DFT results

1. Y2Ir2O7 (Fd-3m): r2SCAN rms displacement along one axis at 298 K (Y) 0.071 Å, rms displacement along one axis at 298 K (Ir) 0.048 Å, rms displacement along one axis at 298 K (O) 0.071 Å
2. double perovskite Sr₂EuRuO₆: r2SCAN rms displacement along one axis at 298 K (Sr) 0.090 Å, rms displacement along one axis at 298 K (Eu) 0.066 Å, rms displacement along one axis at 298 K (Ru) 0.057 Å, rms displacement along one axis at 298 K (O) 0.093 Å
3. WMo₂O₆ (P4₂/mnm, No. 136): r2SCAN+U rms displacement along one axis at 298 K (W) 0.055 Å, rms displacement along one axis at 298 K (Mo) 0.057 Å, rms displacement along one axis at 298 K (O) 0.076 Å
4. SrAcAl₃O₇ (Cmm2, No. 35): r2SCAN rms displacement along one axis at 298 K (Sr) 0.083 Å, rms displacement along one axis at 298 K (Al) 0.067 Å, rms displacement along one axis at 298 K (Ac) 0.072 Å, rms displacement along one axis at 298 K (O) 0.087 Å
5. TlV₅S₈ (Cm, No. 8): r2SCAN rms displacement along one axis at 298 K (Tl) 0.194 Å, rms displacement along one axis at 298 K (V) 0.082 Å, rms displacement along one axis at 298 K (S) 0.081 Å
6. B-type gadolinium disilicate: r2SCAN rms displacement along one axis at 298 K (Gd) 0.075 Å, rms displacement along one axis at 298 K (Si) 0.066 Å, rms displacement along one axis at 298 K (O) 0.088 Å
7. YIr2Si2 (I4/mmm): r2SCAN rms displacement along one axis at 298 K (Y) 0.071 Å, rms displacement along one axis at 298 K (Ir) 0.055 Å, rms displacement along one axis at 298 K (Si) 0.062 Å
8. CoMnCr₄S₈ (F-43m, No. 216): r2SCAN rms displacement along one axis at 298 K (Co) 0.081 Å, rms displacement along one axis at 298 K (Mn) 0.087 Å, rms displacement along one axis at 298 K (Cr) 0.074 Å, rms displacement along one axis at 298 K (S) 0.079 Å
9. Sr₂MnSn₂O₈ (C2/m, No. 12): r2SCAN+U rms displacement along one axis at 298 K (Sr) 0.081 Å, rms displacement along one axis at 298 K (Mn) 0.063 Å, rms displacement along one axis at 298 K (Sn) 0.065 Å, rms displacement along one axis at 298 K (O) 0.081 Å
10. Cu2CoSnS4 (I-42m): r2SCAN rms displacement along one axis at 298 K (Cu) 0.120 Å, rms displacement along one axis at 298 K (Co) 0.096 Å, rms displacement along one axis at 298 K (Sn) 0.091 Å, rms displacement along one axis at 298 K (S) 0.093 Å
11. Ca6Cu2Sn7 (C2/m): r2SCAN rms displacement along one axis at 298 K (Ca) 0.107 Å, rms displacement along one axis at 298 K (Cu) 0.113 Å, rms displacement along one axis at 298 K (Sn) 0.102 Å
12. BaMg2F6 (P4/mmm): r2SCAN rms displacement along one axis at 298 K (Ba) 0.084 Å, rms displacement along one axis at 298 K (Mg) 0.088 Å, rms displacement along one axis at 298 K (F) 0.111 Å
13. YAuSn (P6₃mc, No. 186): r2SCAN rms displacement along one axis at 298 K (Y) 0.084 Å, rms displacement along one axis at 298 K (Au) 0.097 Å, rms displacement along one axis at 298 K (Sn) 0.081 Å
14. Th₃As₄ (I-43d, No. 220): r2SCAN+rVV10 rms displacement along one axis at 298 K (Th) 0.071 Å, rms displacement along one axis at 298 K (As) 0.076 Å
15. Na₂S₂O₆·2H₂O (Pnma, No. 62): r2SCAN rms displacement along one axis at 298 K (Na) 0.143 Å, rms displacement along one axis at 298 K (H) 0.201 Å, rms displacement along one axis at 298 K (S) 0.112 Å, rms displacement along one axis at 298 K (O) 0.145 Å
16. Cu₂ZnSiSe₄ (copper zinc silicon selenide) (I-4, No. 82): r2SCAN rms displacement along one axis at 298 K (Cu) 0.127 Å, rms displacement along one axis at 298 K (Zn) 0.112 Å, rms displacement along one axis at 298 K (Si) 0.088 Å, rms displacement along one axis at 298 K (Se) 0.094 Å
17. Ho₂HfS₅ (Pnma, No. 62): r2SCAN rms displacement along one axis at 298 K (Ho) 0.079 Å, rms displacement along one axis at 298 K (Hf) 0.071 Å, rms displacement along one axis at 298 K (S) 0.079 Å
18. HfS₂ (hafnium(IV) sulfide) (P2₁/m, No. 11): r2SCAN rms displacement along one axis at 298 K (Hf) 0.077 Å, rms displacement along one axis at 298 K (S) 0.081 Å
19. chlorspodiosite (Ca₂(PO₄)Cl): r2SCAN rms displacement along one axis at 298 K (Ca) 0.086 Å, rms displacement along one axis at 298 K (P) 0.068 Å, rms displacement along one axis at 298 K (O) 0.091 Å, rms displacement along one axis at 298 K (Cl) 0.120 Å
20. MgCrO₄ (magnesium chromate(VI)) (Cmcm, No. 63): r2SCAN rms displacement along one axis at 298 K (Mg) 0.084 Å, rms displacement along one axis at 298 K (Cr) 0.071 Å, rms displacement along one axis at 298 K (O) 0.094 Å
21. ZnCoCr₄O₈ (F-43m, No. 216): r2SCAN+U rms displacement along one axis at 298 K (Zn) 0.070 Å, rms displacement along one axis at 298 K (Co) 0.067 Å, rms displacement along one axis at 298 K (Cr) 0.056 Å, rms displacement along one axis at 298 K (O) 0.066 Å
22. Ba₃Sb₂O (Pbam, No. 55): r2SCAN+rVV10 rms displacement along one axis at 298 K (Ba) 0.112 Å, rms displacement along one axis at 298 K (Sb) 0.114 Å, rms displacement along one axis at 298 K (O) 0.123 Å
23. Ca2BiScO6 (P21/c): r2SCAN rms displacement along one axis at 298 K (Ca) 0.085 Å, rms displacement along one axis at 298 K (Bi) 0.055 Å, rms displacement along one axis at 298 K (Sc) 0.064 Å, rms displacement along one axis at 298 K (O) 0.087 Å
24. InO (indium(II) oxide) (I4/mmm, No. 139): r2SCAN rms displacement along one axis at 298 K (In) 0.087 Å, rms displacement along one axis at 298 K (O) 0.095 Å
25. Mg2GaPN4 (Pmn21): r2SCAN rms displacement along one axis at 298 K (Mg) 0.069 Å, rms displacement along one axis at 298 K (Ga) 0.060 Å, rms displacement along one axis at 298 K (P) 0.052 Å, rms displacement along one axis at 298 K (N) 0.064 Å
26. Hg₆Si₂O₇ (C2/m, No. 12): r2SCAN rms displacement along one axis at 298 K (Hg) 0.126 Å, rms displacement along one axis at 298 K (Si) 0.094 Å, rms displacement along one axis at 298 K (O) 0.126 Å
27. NaHF₂ (sodium acid fluoride) (R-3m, No. 166): r2SCAN rms displacement along one axis at 298 K (Na) 0.144 Å, rms displacement along one axis at 298 K (H) 0.169 Å, rms displacement along one axis at 298 K (F) 0.152 Å
28. M-type gadolinium orthotantalate: r2SCAN rms displacement along one axis at 298 K (Gd) 0.063 Å, rms displacement along one axis at 298 K (Ta) 0.058 Å, rms displacement along one axis at 298 K (O) 0.078 Å
29. Ba₂LaRuO₆ (C2/m, No. 12): r2SCAN rms displacement along one axis at 298 K (Ba) 0.100 Å, rms displacement along one axis at 298 K (La) 0.070 Å, rms displacement along one axis at 298 K (Ru) 0.059 Å, rms displacement along one axis at 298 K (O) 0.115 Å
30. Ca₃AlN₃ (P2₁/c, No. 14): r2SCAN rms displacement along one axis at 298 K (Ca) 0.087 Å, rms displacement along one axis at 298 K (Al) 0.066 Å, rms displacement along one axis at 298 K (N) 0.086 Å
31. ZrMoO4 (C2/m): r2SCAN+U rms displacement along one axis at 298 K (Zr) 0.069 Å, rms displacement along one axis at 298 K (Mo) 0.056 Å, rms displacement along one axis at 298 K (O) 0.077 Å
32. ScCrN₂ (R-3m, No. 166): r2SCAN rms displacement along one axis at 298 K (Sc) 0.053 Å, rms displacement along one axis at 298 K (Cr) 0.053 Å, rms displacement along one axis at 298 K (N) 0.057 Å